Computed values

We ran r2SCAN+rVV10 on Ba6BiSb2P (space group P21/c) and found that its calculated minimum direct band gap with spin-orbit coupling is 0.77 eV.
When Cs2 Hf1 Sc2 Se6 (space group C2/m, monoclinic) is calculated with r2SCAN+rVV10, the calculated minimum direct band gap with spin-orbit coupling is 2.03 eV.
We ran r2SCAN+rVV10 on Br3 Cl4 Pb2 Rb3 (space group Imm2, orthorhombic) and found that its calculated minimum direct band gap with spin-orbit coupling is 1.85 eV.
We ran r2SCAN+rVV10 on Hg2 Rb1 Se4 Tl1 (space group I222, orthorhombic) and found that its calculated minimum direct band gap with spin-orbit coupling is 1.51 eV.
When Ag1 Br5 K1 Sb1 (space group C2/c, monoclinic) is calculated with r2SCAN+rVV10, the calculated minimum direct band gap with spin-orbit coupling is 2.09 eV.
When MgHgP2O7 (space group P-1) is calculated with r2SCAN, the calculated minimum direct band gap with spin-orbit coupling is 2.99 eV.
We ran r2SCAN on Bi3O2F5 (space group Pnma) and found that its calculated minimum direct band gap with spin-orbit coupling is 3.54 eV.
We ran r2SCAN+rVV10 on As2 Au3 Cs2 K1 (space group R-3m, rhombohedral) and found that its calculated minimum direct band gap with spin-orbit coupling is 1.66 eV.
We ran r2SCAN+rVV10 on Br6 Ge1 Na2 Sn1 (space group R3, rhombohedral) and found that its calculated minimum direct band gap with spin-orbit coupling is 2.58 eV.
We ran r2SCAN+rVV10 on Cd2As2PI (space group C2/c) and found that its calculated minimum direct band gap with spin-orbit coupling is 1.61 eV.
We ran r2SCAN+rVV10 on Cl6 Hf1 Hg1 Tl2 (space group R3, rhombohedral) and found that its calculated minimum direct band gap with spin-orbit coupling is 3.55 eV.
We ran r2SCAN+rVV10 on H1 I1 Pt1 (space group Ama2, orthorhombic) and found that its calculated minimum direct band gap with spin-orbit coupling is 1.41 eV.
When Br6 Ga1 Hf1 Na1 (space group P-31c, trigonal) is calculated with r2SCAN+rVV10, the calculated minimum direct band gap with spin-orbit coupling is 2.50 eV.
When I5 Na4 Rb1 (space group C2/m, monoclinic) is calculated with r2SCAN+rVV10, the calculated minimum direct band gap with spin-orbit coupling is 3.98 eV.
We ran r2SCAN on O9 Ra3 Y4 (space group R32, rhombohedral) and found that its calculated minimum direct band gap with spin-orbit coupling is 3.58 eV.
We ran r2SCAN+rVV10 on I3 La3 N2 (space group Cmcm, orthorhombic) and found that its calculated minimum direct band gap with spin-orbit coupling is 1.55 eV.
We ran r2SCAN+rVV10 on Br4 Na1 Rb1 Tl2 (space group P2/m, monoclinic) and found that its calculated minimum direct band gap with spin-orbit coupling is 3.01 eV.
When Ag1 Br5 Sb1 Tl1 (space group C2/c, monoclinic) is calculated with r2SCAN+rVV10, the calculated minimum direct band gap with spin-orbit coupling is 1.99 eV.
When Cl4 Hg1 Pb1 (space group C2/c, monoclinic) is calculated with r2SCAN+rVV10, the calculated minimum direct band gap with spin-orbit coupling is 3.11 eV.
When Cd1 I6 K2 Pb1 (space group R3, rhombohedral) is calculated with r2SCAN+rVV10, the calculated minimum direct band gap with spin-orbit coupling is 2.14 eV.
When Cs3ThBr7 (space group Cm) is calculated with r2SCAN+rVV10, the calculated minimum direct band gap with spin-orbit coupling is 3.54 eV.
When CaLaAgTe3 (space group P21/m) is calculated with r2SCAN+rVV10, the calculated minimum direct band gap with spin-orbit coupling is 0.88 eV.
When F2 Np1 O3 (space group C2/m, monoclinic) is calculated with r2SCAN+rVV10, the calculated minimum direct band gap with spin-orbit coupling is 0.66 eV.
When Ca1 La1 P1 Te1 (space group R3m, rhombohedral) is calculated with r2SCAN+rVV10, the calculated minimum direct band gap with spin-orbit coupling is 1.63 eV.
We ran r2SCAN on Ag2 F8 Hf1 Sr1 (space group Pmmm, orthorhombic) and found that its calculated minimum direct band gap with spin-orbit coupling is 2.87 eV.
We ran r2SCAN+rVV10 on Rb2 Ta1 Te3 (space group P-1, triclinic) and found that its calculated minimum direct band gap with spin-orbit coupling is 1.28 eV.
We ran r2SCAN+rVV10 on Bi1 I1 Ra1 Sr1 (space group R3m, rhombohedral) and found that its calculated minimum direct band gap with spin-orbit coupling is 0.88 eV.
When Cl1 Hg1 Li1 S1 (space group R3m, rhombohedral) is calculated with r2SCAN+rVV10, the calculated minimum direct band gap with spin-orbit coupling is 0.77 eV.
We ran r2SCAN+rVV10 on Cs2 Sb2 Zr1 (space group Ibam, orthorhombic) and found that its calculated minimum direct band gap with spin-orbit coupling is 0.61 eV.
When Ge1 Pt1 Se1 (space group P2_13, cubic) is calculated with r2SCAN, the calculated minimum direct band gap with spin-orbit coupling is 1.27 eV.
When LiCaBi (space group Pnma) is calculated with r2SCAN+rVV10, the calculated minimum direct band gap with spin-orbit coupling is 0.35 eV.
When Li8 S1 Sb2 (space group Immm, orthorhombic) is calculated with r2SCAN, the calculated minimum direct band gap with spin-orbit coupling is 1.00 eV.